{"compound": "rhombohedral Mo3AsP2", "space_group": "R32", "method": "SCAN", "remark": "doubtful: it includes the strain energy of another functional's geometry", "energy of mixing from MoP and MoAs in the P-6m2 structure [meV/atom]": 15.35}
{"compound": "rhombohedral Mo3As2P", "space_group": "R32", "method": "SCAN", "remark": "doubtful: it includes the strain energy of another functional's geometry", "energy of mixing from MoP and MoAs in the P-6m2 structure [meV/atom]": 14.19}